Mo6PtIr in Pm-3; PET-OMAD-S (machine-learned potential); wavenumber of the lowest-lying optical phonon at the Brillouin zone centre (negative if imaginary) 88.00 cm-1